Within B2GP-PLYP-D3(BJ)//ωB97X-D3(BJ), gaseous SeH(NEt2) (name: (diethylamido)hydridoselenium) (remark: not checked against measurements) is found to have a vertical ionization energy of 8.78 eV, an adiabatic EA (anion relaxes to weakly associated fragments) of 0.46 eV and an E(neutral) − E(anion) at the optimised anion geometry (weakly bound fragments) of 2.47 eV.
gaseous Se(OiPr)2 (name: diisopropoxoselenium) was studied in PBE0-D3(BJ)//ωB97X-D3(BJ) (remark: not checked against measurements), where its vertical ionization energy equals 8.23 eV, its IE_ad equals 7.70 eV, its EA_ad equals 0.90 eV and its anion vertical electron detachment energy (VEDE) equals 2.67 eV.
gaseous WF2Cl4 (name: tetrachlorodifluorotungsten) was studied in CCSD(T)//ωB97X-D3(BJ) (remark: not checked against measurements), where its vertical ionization energy equals 11.34 eV, its IE_ad equals 10.49 eV, its E(neutral) − E(anion) with both at the neutral equilibrium geometry equals 4.00 eV, its EA_ad equals 4.26 eV and its anion vertical electron detachment energy (VEDE) equals 4.41 eV.
gaseous NiCl2(NHMe2) (name: dichloro(dimethylamine)nickel) was studied in CCSD(T)//ωB97X-D3(BJ) (remark: not checked against measurements), where its vertical ionization energy equals 9.82 eV, its E(neutral) − E(anion) with both at the neutral equilibrium geometry equals 1.94 eV, its EA_ad equals 2.02 eV and its anion vertical electron detachment energy (VEDE) equals 2.20 eV.
Within CCSD(T)//ωB97X-D3(BJ), gaseous BMe2(OSiMe3) (name: dimethyl(trimethylsiloxy)borane) (remark: not checked against measurements) is found to have a vertical ionization energy of 9.97 eV and an IE_ad of 9.19 eV.
Within CCSD(T)//ωB97X-D3(BJ), gaseous Te(NH2)(OtBu) (name: amido(tert-butoxo)tellurium) (remark: not checked against measurements) is found to have a vertical ionization energy of 7.99 eV, an IE_ad of 7.63 eV, an EA_ad of 0.64 eV and an anion vertical electron detachment energy (VEDE) of 2.10 eV.
gaseous PdCl2(tmeda) (name: dichloro(tetramethylethylenediamine)palladium) was studied in B2GP-PLYP-D3(BJ)//ωB97X-D3(BJ) (remark: not checked against measurements), where its vertical ionization energy equals 8.07 eV, its IE_ad equals 8.09 eV, its E(neutral) − E(anion) with both at the neutral equilibrium geometry equals 0.31 eV, its EA_ad equals 1.18 eV and its anion vertical electron detachment energy (VEDE) equals 2.22 eV.
Within PBE0-D3(BJ)//ωB97X-D3(BJ), gaseous Ru(vtms)(CO)3 (name: tricarbonyl(vinyltrimethylsilane)ruthenium) (remark: not checked against measurements) is found to have a vertical ionization energy of 7.69 eV, an IE_ad of 6.99 eV, an E(neutral) − E(anion) with both at the neutral equilibrium geometry of 0.44 eV, an adiabatic electron affinity (anion optimises to a rearranged structure) of 1.80 eV and a vertical electron detachment energy of the rearranged anion of 2.38 eV.